PET-MAD-S 1.6 (machine-learned potential) run on TaNbMo2 in P2/m finished: Hill shear modulus = 64.59 GPa, Young's modulus (Voigt–Reuss–Hill average) = 170.1 GPa, Hill-averaged Poisson ratio = 0.316, v_L (polycrystal) = 4.567 km/s, transverse acoustic velocity v_T in polycrystalline form = 2.367 km/s, Debye temperature derived from elastic moduli = 308.2 K
r²SCAN run on simple cubic elemental antimony, under an applied pressure of 8 GPa (remark: doubtful) finished: mean density of states in a window of roughly ±0.2 eV centred on E_F = 0.402 states/eV per atom